DFT results

[r²SCAN] CaAg2Zn2 in I4/mmm: shear modulus G = 16.7 GPa, modulus of elasticity = 46.2 GPa, Poisson's coefficient ν = 0.38, volumetric mass density = 6.41 g cm⁻³, incompressibility K = 62.8 GPa, universal anisotropy = 1.7
[r2SCAN+rVV10] orthorhombic BiInLa2 in #63: plasma frequency ωp = 1.81 eV, RMS Fermi velocity = 3.33 ×10⁵ m/s, resistivity–mean free path product (ρλ) = 53.6 ×10⁻¹⁶ Ω m², minimum plasma frequency = 0.76 eV, highest plasma frequency ωp in any direction = 2.19 eV, product of resistivity and electron mean free path along the most favourable axis = 38.2 ×10⁻¹⁶ Ω m²
[r²SCAN] tetragonal AgO2Sr in #123: electric field gradient (EFG) Vzz at silver nuclei = 11.3 ×10²¹ V/m², EFG asymmetry (Ag) = 0.00, electric field gradient (EFG) Vzz at strontium nuclei = -0.51 ×10²¹ V/m², EFG asymmetry (Sr) = 0.00, Sr quadrupolar coupling constant CQ (absolute value) = 3.74 MHz, highest-frequency Sr NQR line = 0.623 MHz
[r²SCAN] monoclinic AlAuCu2Zn in #11: density of states at the Fermi level with spin-orbit coupling = 0.30 per eV per atom